Relaxed structures from a DFT study of Ga on Al's site next to a vacancy of Al in Al2O3 (R-3c)

They can include metastable forms, forms that only their symmetry keeps from distorting, and reference structures, such as a clean host or a free molecule. Many lattices were held, and may come from another functional. Learned potentials proposed many of the starting structures, and made any amorphous part.

A supercell with the defect (74 Al, 1 Ga and 114 O atoms, net moment 3 μB), relaxed in HSE06:
189
Lattice="4.7596 10.9917 -4.3321 7.1393 -9.6178 -4.3321 -11.8989 -1.374 -4.3321" pbc="T T T"
Al 0.011 -0.011 -11.095
Al 0.019 -2.768 -10.605
Al -2.374 1.395 -10.598
Al 2.398 1.374 -10.605
O -3.147 -2.924 -9.772
O 1.658 -2.86 -9.751
O -0.662 -1.259 -9.78
O 1.482 0.004 -9.755
O 1.665 2.86 -9.758
O -0.921 4.129 -9.775
O -3.11 5.398 -9.758
O -3.105 -5.398 -9.75
O -0.927 -4.115 -9.742
O 4.036 -1.259 -9.749
O 6.214 0.005 -9.736
O -3.337 0.073 -9.725
O -0.741 1.259 -9.708
O 4.032 1.266 -9.749
O -3.098 2.86 -9.711
Ga -2.396 -1.397 -9.006
Al -4.76 -5.498 -8.913
Al 0.005 -5.493 -8.903
Al 2.401 -1.388 -8.905
Al 7.138 -1.377 -8.917
Al -4.781 2.779 -8.949
Al 0.036 2.753 -8.949
Al 4.762 2.75 -8.912
Al -2.376 6.892 -8.904
Al -4.811 -0.062 -8.452
Al 0.094 0.01 -8.452
Al -2.423 4.189 -8.461
Al -4.755 -8.242 -8.433
Al -2.382 -4.138 -8.426
Al 2.381 -4.123 -8.414
Al 4.76 0.003 -8.428
Al 9.517 -0.002 -8.43
Al 2.388 4.124 -8.435
Al -4.757 8.242 -8.429
O -3.839 -9.616 -7.571
O -6.407 -8.355 -7.569
O -1.649 -8.354 -7.585
O -4.026 -6.756 -7.582
O 0.729 -6.75 -7.577
O -6.212 -5.488 -7.589
O -1.457 -5.49 -7.58
O -4.026 -4.229 -7.581
O 0.724 -4.225 -7.577
O 5.493 -4.226 -7.578
O -6.411 -2.639 -7.583
O -1.642 -2.626 -7.551
O 3.114 -2.633 -7.581
O 7.865 -2.643 -7.593
O -3.864 -1.356 -7.558
O 0.944 -1.379 -7.584
O 5.679 -1.376 -7.583
O 10.441 -1.377 -7.574
O -1.514 -0.285 -7.552
O -6.429 -0.121 -7.584
O 3.113 -0.108 -7.582
O 7.871 -0.106 -7.562
O -4.267 1.504 -7.598
O 0.735 1.491 -7.587
O 5.479 1.489 -7.588
O 10.243 1.484 -7.56
O -6.193 2.72 -7.584
O 3.294 2.753 -7.582
O 8.063 2.761 -7.577
O -1.333 2.94 -7.599
O -4.03 4.011 -7.589
O 0.692 4.004 -7.588
O 5.482 4.015 -7.585
O -6.408 5.597 -7.582
O -1.656 5.619 -7.587
O 3.099 5.6 -7.581
O -3.839 6.868 -7.584
O 0.916 6.858 -7.576
O -6.402 8.123 -7.593
O -1.656 8.13 -7.578
O -4.028 9.73 -7.583
O 3.292 -5.464 -7.539
Al -7.126 -6.856 -6.76
Al 2.398 -6.879 -6.753
Al 9.516 -2.765 -6.753
Al 7.123 1.393 -6.761
Al 4.752 5.5 -6.75
Al -2.374 -6.866 -6.748
Al 4.756 -2.758 -6.739
Al -4.762 -2.744 -6.724
Al 0.005 -2.737 -6.716
Al -7.13 1.369 -6.72
Al 2.378 1.374 -6.728
Al -4.751 5.489 -6.73
Al -0.011 5.488 -6.724
Al -2.374 9.619 -6.738
Al 2.388 -9.61 -6.259
Al -4.754 -5.487 -6.265
Al 0.01 -5.492 -6.255
Al 4.762 -5.508 -6.262
Al -7.141 -1.377 -6.253
Al 2.384 -1.371 -6.255
Al 7.112 -1.386 -6.283
Al -9.52 2.732 -6.256
Al 4.744 2.751 -6.265
Al -2.383 6.87 -6.256
Al 2.37 6.875 -6.256
Al 7.135 6.882 -6.274
Al -2.425 -1.303 -6.183
Al -0.039 2.669 -6.181
Al -4.671 2.751 -6.178
O 4.03 -9.732 -5.396
O 1.65 -8.13 -5.408
O 6.412 -8.133 -5.396
O -0.922 -6.869 -5.419
O 3.836 -6.866 -5.401
O -3.109 -5.612 -5.413
O 1.65 -5.606 -5.405
O 6.412 -5.609 -5.407
O -5.491 -4.014 -5.416
O -0.73 -4.018 -5.408
O 4.036 -4.011 -5.407
O -3.312 -2.755 -5.406
O 6.215 -2.751 -5.419
O -8.066 -2.748 -5.416
O 1.462 -2.748 -5.416
O -10.25 -1.492 -5.406
O -5.508 -1.496 -5.4
O -0.727 -1.501 -5.395
O 4.032 -1.49 -5.417
O -7.869 0.111 -5.415
O 1.665 0.105 -5.407
O 6.402 0.106 -5.421
O -10.44 1.372 -5.406
O -5.688 1.378 -5.405
O 3.838 1.374 -5.416
O -7.866 2.641 -5.416
O 1.66 2.634 -5.413
O 6.391 2.642 -5.441
O -5.49 4.242 -5.413
O -0.72 4.234 -5.408
O 4.033 4.238 -5.413
O -3.301 5.509 -5.409
O 1.461 5.491 -5.417
O 6.21 5.509 -5.425
O -0.731 6.757 -5.419
O 4.028 6.759 -5.417
O 1.652 8.353 -5.402
O 6.411 8.351 -5.418
O 3.836 9.617 -5.404
O -3.163 0.044 -5.32
O -0.838 1.353 -5.33
O -3.134 2.715 -5.327
Al 4.757 -8.242 -4.583
Al -2.384 -4.119 -4.571
Al 2.381 -4.12 -4.582
Al -9.518 -0.003 -4.581
Al 4.737 -0.009 -4.571
Al -2.378 4.123 -4.551
Al 2.378 4.116 -4.572
Al 4.76 8.247 -4.582
Al -4.763 -0.003 -4.549
Al 0.002 -0.008 -4.549
Al -2.381 1.371 -4.292
Al 2.377 -6.863 -4.102
Al -4.759 -2.748 -4.079
Al -0.008 -2.745 -4.085
Al 4.76 -2.748 -4.095
Al -7.132 1.377 -4.087
Al 2.378 1.373 -4.081
Al -0.001 5.485 -4.091
Al 4.754 5.502 -4.106
O 0.92 -4.121 -3.251
O 3.108 -2.859 -3.251
O 3.12 5.378 -3.251
O 3.111 -5.385 -3.239
O -1.658 -2.866 -3.241
O -4.055 -1.289 -3.201
O 0.735 -1.273 -3.24
O -6.228 0 -3.242
O -1.448 -0.003 -3.235
O 3.302 -0.006 -3.247
O -4.038 1.255 -3.236
O 0.762 1.254 -3.206
O -1.652 2.866 -3.239
O 3.119 2.86 -3.245
O 0.93 4.117 -3.246
Al -2.381 -1.355 -2.419
Al 2.375 -1.372 -2.406
Al -0.017 2.736 -2.42
Al -0.011 0.003 -1.927

A supercell with the defect (74 Al, 1 Ga and 114 O atoms, net moment 1 μB), relaxed in HSE06:
189
Lattice="4.7596 10.9917 -4.3321 7.1393 -9.6178 -4.3321 -11.8989 -1.374 -4.3321" pbc="T T T"
Al -0.001 -0.02 -11.097
Al 0.007 -2.759 -10.601
Al -2.379 1.372 -10.587
Al 2.392 1.372 -10.607
O -3.107 -5.386 -9.752
O -0.924 -4.125 -9.755
O -3.114 -2.872 -9.766
O 1.651 -2.858 -9.75
O -0.718 -1.266 -9.789
O 1.475 -0.006 -9.76
O 1.663 2.856 -9.756
O -0.923 4.126 -9.773
O -3.112 5.393 -9.756
O 4.035 -1.258 -9.749
O -3.299 0.013 -9.712
O 6.213 0.007 -9.738
O -0.739 1.259 -9.712
O 4.027 1.266 -9.748
O -3.096 2.848 -9.704
Al -4.759 -5.497 -8.91
Al 0.005 -5.492 -8.906
Al -2.389 -1.411 -8.949
Al 2.401 -1.389 -8.905
Al 7.137 -1.374 -8.914
Al 4.759 2.75 -8.909
Al -4.779 2.777 -8.945
Al 0.034 2.751 -8.947
Al -2.381 6.889 -8.904
Al -4.799 -0.07 -8.467
Al 0.094 0.006 -8.472
Al -2.423 4.188 -8.459
Al -4.756 -8.244 -8.429
Al -2.381 -4.13 -8.439
Al 2.381 -4.122 -8.414
Al 4.76 0.003 -8.425
Al 9.518 -0.004 -8.431
Al 2.386 4.118 -8.435
Al -4.759 8.243 -8.427
O -3.842 -9.62 -7.571
O -6.407 -8.36 -7.566
O -1.653 -8.352 -7.584
O -4.027 -6.756 -7.581
O 0.724 -6.747 -7.574
O -6.212 -5.49 -7.587
O -1.46 -5.485 -7.582
O -4.023 -4.231 -7.584
O 0.726 -4.226 -7.58
O 5.496 -4.222 -7.574
O -6.412 -2.64 -7.584
O -1.613 -2.612 -7.624
O 3.114 -2.63 -7.581
O 7.87 -2.638 -7.587
O -3.859 -1.388 -7.618
O 0.941 -1.374 -7.59
O 5.682 -1.374 -7.584
O 10.443 -1.381 -7.588
O -1.539 -0.28 -7.646
O -6.42 -0.121 -7.586
O 3.112 -0.107 -7.582
O 7.87 -0.107 -7.572
O -4.262 1.496 -7.595
O 0.731 1.485 -7.587
O 5.48 1.489 -7.587
O 10.243 1.485 -7.571
O -6.192 2.719 -7.586
O 3.294 2.752 -7.581
O 8.064 2.753 -7.567
O -1.334 2.939 -7.596
O -4.03 4.009 -7.587
O 0.689 4.001 -7.585
O 5.482 4.014 -7.58
O -6.408 5.597 -7.585
O -1.657 5.619 -7.584
O 3.099 5.598 -7.582
O -3.841 6.868 -7.584
O 0.915 6.854 -7.57
O -6.405 8.122 -7.593
O -1.659 8.133 -7.578
O -4.03 9.73 -7.583
O 3.292 -5.457 -7.531
Al -7.125 -6.864 -6.758
Al 9.522 -2.755 -6.752
Al 7.127 1.382 -6.76
Al -2.376 -6.863 -6.748
Al 2.392 -6.871 -6.744
Al 4.761 -2.751 -6.737
Al -4.763 -2.748 -6.736
Al 0.006 -2.738 -6.733
Al -7.128 1.369 -6.721
Al 2.376 1.374 -6.728
Al -4.756 5.49 -6.73
Al -0.013 5.486 -6.72
Al 4.752 5.498 -6.748
Al -2.377 9.621 -6.735
Al 2.389 -9.604 -6.251
Al -4.757 -5.488 -6.264
Al 0.007 -5.49 -6.257
Al 4.762 -5.506 -6.255
Al -7.138 -1.377 -6.255
Al 2.385 -1.371 -6.254
Al 7.132 -1.382 -6.274
Al -9.52 2.739 -6.256
Al 4.751 2.749 -6.264
Al -2.383 6.872 -6.255
Al 2.368 6.875 -6.255
Al 7.136 6.88 -6.273
Al -0.042 2.666 -6.176
Al -4.668 2.751 -6.173
Ga -2.433 -1.273 -6.119
O 4.031 -9.731 -5.396
O 1.647 -8.129 -5.399
O 6.413 -8.132 -5.398
O -0.924 -6.867 -5.418
O 3.836 -6.865 -5.392
O -3.111 -5.618 -5.411
O 1.647 -5.606 -5.403
O 6.413 -5.608 -5.404
O -5.501 -4.017 -5.418
O -0.735 -4.008 -5.418
O 4.041 -4.009 -5.404
O -3.337 -2.798 -5.399
O 1.468 -2.753 -5.419
O -8.066 -2.747 -5.416
O 6.222 -2.745 -5.417
O -10.25 -1.492 -5.405
O -5.5 -1.493 -5.407
O -0.674 -1.489 -5.401
O 4.033 -1.489 -5.417
O -7.869 0.111 -5.416
O 1.672 0.109 -5.404
O 6.397 0.106 -5.432
O -10.44 1.375 -5.404
O -5.699 1.388 -5.4
O 3.842 1.376 -5.415
O -7.871 2.644 -5.414
O 1.66 2.634 -5.411
O 6.406 2.635 -5.441
O -5.489 4.243 -5.413
O -0.719 4.236 -5.404
O 4.035 4.235 -5.413
O -3.303 5.516 -5.406
O 1.462 5.491 -5.414
O 6.212 5.506 -5.425
O -0.731 6.758 -5.416
O 4.028 6.757 -5.423
O 6.411 8.35 -5.417
O 1.651 8.355 -5.407
O 3.837 9.615 -5.408
O -3.213 0.127 -5.309
O -0.842 1.357 -5.318
O -3.134 2.734 -5.319
Al 4.76 -8.243 -4.577
Al -2.381 -4.134 -4.564
Al 2.385 -4.122 -4.581
Al -9.519 -0.003 -4.582
Al 4.74 -0.009 -4.573
Al 2.38 4.117 -4.571
Al 4.76 8.244 -4.581
Al -4.792 0.009 -4.53
Al 0.016 0.011 -4.539
Al -2.376 4.138 -4.546
Al -2.38 1.398 -4.271
Al 2.377 -6.868 -4.095
Al -4.766 -2.753 -4.077
Al 0.003 -2.746 -4.086
Al 4.761 -2.749 -4.094
Al -7.142 1.385 -4.087
Al 2.386 1.376 -4.08
Al 0.003 5.489 -4.087
Al 4.755 5.501 -4.104
O 0.921 -4.124 -3.252
O -1.658 -2.862 -3.252
O 3.118 5.379 -3.253
O 3.111 -5.388 -3.236
O 3.109 -2.86 -3.249
O -4.056 -1.286 -3.208
O 0.739 -1.271 -3.238
O -6.235 0.004 -3.241
O -1.45 -0.005 -3.24
O 3.306 -0.004 -3.246
O -4.046 1.266 -3.219
O 0.767 1.256 -3.202
O -1.651 2.873 -3.23
O 3.121 2.861 -3.245
O 0.93 4.118 -3.244
Al -2.382 -1.355 -2.417
Al 2.378 -1.372 -2.404
Al -0.013 2.739 -2.414
Al -0.01 0.001 -1.924
